Simulation summary

r2SCAN meta-GGA predicts that Al1 Y3 Zn3 (C2/m) has a nearest-neighbour bond length d(Zn–Al) of 2.53 Å, a NN Zn–Zn separation of 2.57 Å and a nearest-neighbour bond length d(Y–Zn) of 3.03 Å. r2SCAN+U gives MnSnRuO6 (P42nm) a nearest-neighbour bond length d(Mn–O) of 1.90 Å, a nearest-neighbour bond length d(Ru–O) of 1.97 Å and a nearest-neighbour bond length d(Sn–O) of 2.04 Å. r2SCAN meta-GGA gives Cu2 Ga3 Mn4 (P6̄m2) a nearest-neighbour bond length d(Cu–Ga) of 2.44 Å, a nearest-neighbour bond length d(Mn–Ga) of 2.44 Å and a NN Mn–Mn separation of 2.67 Å. r2SCAN meta-GGA predicts that Ni2 Pd1 V2 (P4/mbm) has a nearest-neighbour bond length d(V–Ni) of 2.38 Å and a nearest-neighbour bond length d(Ni–Pd) of 2.69 Å. r2SCAN+U+rVV10 gives B2 Cr1 F8 (C2/m) a nearest-neighbour bond length d(B–F) of 1.35 Å and a nearest-neighbour bond length d(Cr–F) of 1.98 Å. r2SCAN meta-GGA predicts that As2 Bi1 Li1 O7 (C2) has a nearest-neighbour bond length d(As–O) of 1.67 Å, a nearest-neighbour bond length d(Li–O) of 2.07 Å and a nearest-neighbour bond length d(Bi–O) of 2.28 Å. r2SCAN+U predicts that Cr1 F6 Ga1 Tl2 (Pmmn) has a nearest-neighbour bond length d(Cr–F) of 1.89 Å, a nearest-neighbour bond length d(Ga–F) of 2.07 Å and a nearest-neighbour bond length d(Tl–F) of 2.66 Å. r2SCAN meta-GGA gives Ag1 Mg1 Sr4 (P2₁/m) a nearest-neighbour bond length d(Sr–Ag) of 3.25 Å and a nearest-neighbour bond length d(Sr–Mg) of 3.49 Å. r2SCAN meta-GGA gives Hf2 Mn1 Ru1 (P4/mmm) a nearest-neighbour bond length d(Hf–Mn) of 2.80 Å and a nearest-neighbour bond length d(Hf–Ru) of 2.80 Å. r2SCAN+U predicts that NiP2O7 (C2) has a nearest-neighbour bond length d(P–O) of 1.51 Å and a nearest-neighbour bond length d(Ni–O) of 1.98 Å. r2SCAN meta-GGA gives B6 La3 Ru8 (Fmmm) a nearest-neighbour bond length d(Ru–B) of 2.13 Å, a nearest-neighbour bond length d(La–B) of 3.06 Å and a nearest-neighbour bond length d(La–Ru) of 3.06 Å. r2SCAN meta-GGA gives Co3 Ga2 Sm1 (P6/mmm) a NN Co–Co separation of 2.43 Å, a nearest-neighbour bond length d(Co–Ga) of 2.46 Å and a nearest-neighbour bond length d(Sm–Co) of 2.82 Å.